Computed values

In experiments on KCrS2O8 (phase not stated), the formation enthalpy is -562 kcal/mol, or -2.03 eV/atom (298 K). When trigonal KCrS2O8 in P-3, No. 147 is calculated with WC (remark: doubtful: it includes the strain energy of another functional's geometry), the formation energy per atom is -1.70 eV/atom.
When tetragonal SrPbTe2 in P4/mmm, No. 123 is calculated with DFT (PBEsol), the formation energy per atom is -1.05 eV/atom.
When tetragonal HfFePtSi2 in I-4m2, No. 119 is calculated with DFT (PBEsol), the formation energy per atom is -0.79 eV/atom.
We ran PET-OMat-S (machine-learned potential) on cubic As4GeS8 in F-43m, No. 216 and found that its formation energy per atom is -0.13 eV/atom.
When trigonal MgBeCd4Se6 in P3m1, No. 156 is calculated with SevenNet-0 (machine-learned potential), the formation energy per atom is -0.69 eV/atom.
We ran r2SCAN+rVV10 on monoclinic Fe2CoPd3 in P2/m, No. 10 (remark: doubtful: it includes the strain energy of another functional's geometry) and found that its formation energy per atom is -0.08 eV/atom.
We ran PET-OMat-S (machine-learned potential) on orthorhombic Fe7Mn in Pmmm, No. 47 and found that its formation energy per atom is 0.02 eV/atom.
We ran DFT (PBEsol) on rhombohedral Ca4HgSn2 in R-3m, No. 166 and found that its formation energy per atom is -0.68 eV/atom.
We ran SevenNet-l3i5 (machine-learned potential) on tetragonal BaNiSnGe2 in I4mm, No. 107 and found that its formation energy per atom is -0.45 eV/atom.
When tetragonal Nb3Ni4 in I4/mmm, No. 139 is calculated with DFT (PBEsol), the formation energy per atom is -0.20 eV/atom.
We ran MACE-MPA-0 (machine-learned potential) on rhombohedral MoWRu6Ge8 in R3, No. 146 and found that its formation energy per atom is -0.24 eV/atom.
We ran DFT (PBEsol) on tetragonal Pt2AgCu2 in I4mm, No. 107 and found that its formation energy per atom is -0.01 eV/atom.
We ran DFT (PBEsol) on orthorhombic Pt3CuAl4 in Pmmm, No. 47 and found that its formation energy per atom is -0.79 eV/atom.
When ZnAl2B6 in P63/mmc is calculated with SevenNet-0 (machine-learned potential), the formation energy per atom is 0.10 eV/atom.
We ran SevenNet-l3i5 (machine-learned potential) on monoclinic La2TaNbO8 in C2, No. 5 and found that its formation energy per atom is -3.18 eV/atom.
We ran DFT (r2SCAN) on monoclinic Al2Nb2C3 in C2/m, No. 12 and found that its formation energy per atom is -0.12 eV/atom.